Computed values

At the GFN1-xTB (tight binding) level, CGeSi6 (#160) shows a DOS near EF (about ±0.4 eV) of 0.112 states/eV per atom.